DFT results

| Compound | Space group | Functional | Result |
|---|---|---|---|
| La2Ru2Ge2B | C2/m, #12 | DFT (r2SCAN) | field gradient Vzz (B) -1.88 ×10²¹ V/m²; field gradient's asymmetry (B) 0.23; quadrupole coupling size (B) 1.84 MHz; highest NQR line (B) 0.930 MHz |
| TiNbO4 | P21/c | r2SCAN+U | mean spins with what they induce (Ti) 1 μB |
| ScZrFe2 | P4/mmm, #123 | DFT (r2SCAN) | permittivity at 633 nm (ε1) 3.3; permittivity at 633 nm (ε2) 15 |
| PrCr2Al20 | Fd-3m, #227 | DFT (r2SCAN) | electrons per atom (filled shells, Pr 5d) 2.8; band centre from the Fermi level (filled shells, Pr 5d) -3.07 eV; electrons per atom (filled shells, Cr 3d) 5.6; band centre from the Fermi level (filled shells, Cr 3d) -2.26 eV; electrons per atom (filled shells, Al 3p) 2.1; band centre from the Fermi level (filled shells, Al 3p) -4.36 eV |